Task: estimate the DFT-PBEsol result for Ti2NbAs [P4_2/mmc, no. 131].
Answer: ω_log 17.5 meV, clean-limit London penetration depth 73 nm, intrinsic coherence length ξ0 9 nm, spread of SC gap Δ(k) over the FS 43 %, electron–phonon coupling constant times mean square phonon energy 479 meV² and μ₀H_c(0 K) 354 mT

Task: estimate the DD-r2SCANH with spin-orbit coupling result for La2O2Se [I4/mmm].
Answer: calculated band-gap energy 3.89 eV